First-principles data

Compound & Space group & Method & RMS Fermi velocity v$_{F}$,rms [10⁵ m/s] & Unscreened plasma frequency along a [eV] & Drude plasma frequency for E ∥ b [eV] & ω$_{p}$ (E ∥ c) [eV] \\
\hline
Pr1 Ru2 Si2 & Fddd & r²SCAN & 3.75 & 3.98 & 2.65 & 3.12 \\
Re$_{3}$MnIr$_{4}$ & Pmma & r²SCAN & 4.23 & 4.08 & 4.99 & 1.77 \\